DFT results

tetragonal Cu1 Pt1 Zr4 (space group I422) by HSE06 hybrid DFT → theoretical band-gap energy 0.00 eV
ScRuZn2 (space group I4/mmm), on the lattice of YRuZn2 by r2SCAN meta-GGA → avg. NN distance rNN 2.858 Å, average distance from the Sc site to its 12 nearest neighbors 2.871 Å
trigonal Al1 As3 B1 In1 (space group P3m1) by GGA-PBEsol → B0 73 GPa
trigonal C4 Si3 Ti1 (space group P3m1) by GGA-PBEsol → C13 83.85 GPa, C33 450.2 GPa, C44 38.37 GPa, Poisson's ratio (Voigt–Reuss–Hill average) 0.306, longitudinal wave speed cL in a polycrystal 9.767 km/s, speed of sound (shear waves, polycrystal) 5.166 km/s
hexagonal Ge1 Hf2 N1 (space group P6_3/mmc), in the Ti2GeN lattice by r2SCAN meta-GGA → bulk resistivity at room temperature 11.6 micro-ohm cm
Ga3Al4P6Bi (space group R3m) by DFT-LDA (remark: doubtful: it includes the strain energy of another functional's geometry) → formation enthalpy -0.39 eV/atom
Be2HgZnSe4 (space group Cm) by r2SCAN meta-GGA (remark: without LO-TO splitting) → top zone-centre optical mode 511 cm⁻¹
WC-type MoN (space group P-6m2) by HSE06 hybrid DFT (remark: without LO-TO splitting) → top zone-centre optical mode 531 cm⁻¹
SrMgAl2Ge2 (space group P-3m1) by PET-OMAD-S (machine-learned potential) → Hill-averaged shear modulus GH 28.11 GPa, E_VRH 70.59 GPa, C11 96.02 GPa, C12 56.45 GPa, C13 16.10 GPa, C33 77.67 GPa
cubic C1 Co6 In2 N1 (space group Fm-3m) by SOGGA → net spin moment 0.42 μ_B/atom
rhombohedral ordered Rb0.8Cs0.2H (space group R-3m) by DFT-LDA (remark: doubtful: it includes the strain energy of another functional's geometry) → formation enthalpy -0.28 eV/atom
CaRh3GaGe (space group P-6m2) by r2SCAN meta-GGA → lattice parameter a 5.649 Å, length of lattice vector c 3.708 Å, ρ_calc 7.957 g/cc, avg. NN distance rNN 2.598 Å
monoclinic Al2 S3 Se1 Zn1 (space group Cm) by GGA-PBEsol → volume per atom 20.9 Å³/atom
cubic Ga1 O1 Sc3 (space group Pm-3m), in the Sc3AlO lattice by PET-OMAD-S (machine-learned potential) → lowest ω_opt(Γ) (< 0 if imaginary) 136.7 cm⁻¹
trigonal C1 Mo1 N1 Ti1 (space group P-3m1) by HSE06 hybrid DFT (remark: doubtful: it includes the strain energy of another functional's geometry) → formation enthalpy -0.72 eV/atom
monoclinic As1 Ba1 P1 (space group P2_1/m) by r2SCAN meta-GGA → formation enthalpy -0.90 eV/atom
monoclinic As1 In4 N1 P2 (space group Pm) by GGA-PBEsol (remark: without LO-TO splitting) → top zone-centre optical mode 485 cm⁻¹
rhombohedral Al1 Zn3 (space group R-3m), biaxially strained by +1.5% in the (0001) plane by DFT-LDA → density of states N(E) averaged over approximately EF ± 0.2 eV 0.286 states/eV per atom, average electron speed at the Fermi level 14.02 10⁵ m/s
tetragonal Ba2 Lu2 O5 (space group P4/mmm) by DSH+SOC → theoretical band-gap energy 4.70 eV
Cs2Na2MgZnO4 (space group C2) by DFT-LDA (remark: doubtful) → harmonic mean of the directional hole effective masses 1.907 m_0
FeMn4 (space group I4/m), at 8 GPa by MS-B86bl → density of states N(E) averaged over approximately EF ± 0.4 eV 0.929 states/eV per atom, maximum spin magnetic moment on a single atom 1.955 Bohr magnetons
rocksalt BaO (space group Fm-3m), +2.4% [001] uniaxial strain by rigid-ion Morse (force field) → volume per atom 21.2 Å³/atom
CaLa2SnO6 (space group R3), on the lattice of PbLa2SnO6 by GGA-PBEsol → total (electronic + ionic) dielectric constant 21.8
Ba2CdTe2F2 (space group P-4m2) by PBE0 → theoretical smallest valence-to-conduction band gap at the same k-point 3.247 eV, Hill-averaged shear modulus GH 20.51 GPa, E_VRH 52.70 GPa, C11 79.42 GPa, C12 20.30 GPa, C13 31.15 GPa
hexagonal P4 Ru6 Sc1 (space group P-6m2) by AM05 → volume per atom 13.4 Å³/atom
monoclinic Ac1 As4 K2 La1 Li4 (space group C2/m), biaxially strained by -0.5% in the (001) plane by r2SCAN meta-GGA (remark: doubtful) → ⟨ε∞⟩ 7.736, long-wavelength index of refraction (isotropic average) 2.781
orthorhombic Ag1 Al2 Co4 Cu1 (space group Cmmm) by MACE-MPA-0 (machine-learned potential) → B0 149 GPa
tetragonal Ag1 Ca1 Si3 (space group I4mm) by N12 → volume per atom 17.7 Å³/atom
tetragonal ordered GaSb0.625As0.375 (space group I-4m2) by HSE06 hybrid DFT → theoretical band-gap energy 0.44 eV
trigonal ordered MgPbS0.5Se1.5 (space group P3m1), in the Mg2Hg2SSe3 lattice by PBE0 → theoretical smallest valence-to-conduction band gap at the same k-point 2.374 eV
rhombohedral ordered Sn0.25Si0.75 (space group R3m) by GGA-PBEsol → volume per atom 23.3 Å³/atom
IrPtAl2 (space group P4/mmm) by HSE06 hybrid DFT → Debye temperature from elastic constants 409.7 K